Simulation summary

[r²SCAN+rVV10] bare CoSi₂(111) slab whose topmost trilayer is Si–Co–Si, surface Co atom (bonded to 7 Si, and to C of the adsorbate; 0.3 Å below the adsorbate-free surface's top heavy atom) beside intact adsorbed W(CO)6, θ = 0.91 nm⁻² (remark: partly dissociated, with a bond stretched by over 18%; at best metastable, as a reacted form is lower): smallest bond length d(Co–Si) = 2.26 Å, largest bond length d(Co–Si) = 2.58 Å, surface–adsorbate Co–C bond length = 1.81 Å